{"compound": "a-Al2O3 with a surface OH coverage of 7.2 per nm²", "system": "reaction OH* + benzotriazole → C6H4N3* + H2O, 10 Pa gas pressure, 1.11 nm² cell", "method": "transition-state theory on optB88-vdW//r2SCAN+rVV10", "remark": "r2SCAN+rVV10 missed its lab check on sticking probabilities; a higher saddle may lie on the way; includes a surface proton's move; one patch of a glass that a learned potential made; other bonds change too; the slab has a lower form", "Arrhenius activation energy of the reaction from the adsorbed state at 250 °C [eV]": 0.53, "common logarithm of the forward reaction rate coefficient (per second, from the adsorbed state) at 250 °C": 7.2}
{"compound": "Al(Me-amd)Cl adsorbed on Al/Co-terminated CoAl(110)", "system": "Me-amd: N,N'-dimethylacetamidinate", "method": "RPBE//rev-vdW-DF2", "remark": "the same calculation in rev-vdW-DF2 missed its lab check", "energy of formation from Al(s), CH4(g), NH3(g), HCl(g) and H2(g) [eV]": 2.30}
{"compound": "Cl2 adsorbed on chlorinated monoclinic HfO2(-111), with 2.3 terminal Cl and 6.9 bridging Cl per nm²", "system": "coverage 0.76 per nm², intact", "method": "HSE06-D3//r2SCAN+rVV10", "remark": "not checked against measurements", "energy of adsorption, negative when adsorption is favorable [eV]": -0.34}
{"compound": "NbP (niobium phosphide)", "space_group": "I41md, no. 109", "system": "free-standing (100) nanofilm (thickness 0.67 nm), 4 atomic layers thick, [010] transport direction, T = 300 K", "method": "RPBE on rescaled r2SCAN geometries", "remark": "not checked against measurements", "ballistic conductance divided by width (Gb/W) [G₀/nm]": 4.09, "Sharvin conductance per unit cross section GSh/A [×10¹⁵ S/m²]": 0.470, "ratio of ballistic conductance per cross-sectional area to that of the bulk": 7.58, "bulk-normalized conductivity (CRTA, same τ as bulk)": 4.44}
{"compound": "diamond (C)", "system": "mercury on a lattice site, total magnetization (μB): 2 for q = 0, 1 for q = -1", "method": "HSE06", "remark": "the spin is unsure; such values missed their lab check", "emission linewidth at 0 K for electron capture by the 0 charge state [eV]": 0.16, "PL FWHM (0 K, hole capture, initial charge -1) [eV]": 0.17}
{"compound": "Cu monomer on a pseudomorphic Zn monolayer supported on Cu(111)", "method": "PBEsol", "remark": "not checked against measurements; the added element's arrangement is assumed", "adatom migration barrier for hopping in the most favourable direction [eV]": 0.019}
{"compound": "V_O in a-InGaZnO4 (cooling rate 270 K/ps)", "system": "mean over O sites whose first shell is 1 In + 2 Ga", "method": "r2SCAN", "remark": "a learned potential made the glass; not checked against measurements", "energy relative to the mean O site, charge state +2 [eV]": 0.11}
{"compound": "gaseous PtF5", "system": "10 Pa in 100 Pa of N2", "method": "unimolecular rate theory on r2SCAN-D4//PBE0-D3(BJ)", "remark": "the same calculation in ωB97M-V missed its lab check on main-group rates; spin-orbit coupling is treated only roughly", "log₁₀ k_uni,tot (s⁻¹), upper bound for one-step decomposition at T = 100 °C": -5.7, "log₁₀ k_uni,tot (s⁻¹), upper bound for one-step decomposition at T = 200 °C": -1.8, "log₁₀ k_uni,tot (s⁻¹), upper bound for one-step decomposition at T = 300 °C": 0.6, "log₁₀ k_uni,tot (s⁻¹), upper bound for one-step decomposition at T = 400 °C": 2.2, "T at which k_uni,max = 0.01 s⁻¹ (upper bound, all one-step unimolecular decomposition channels) [°C]": 195}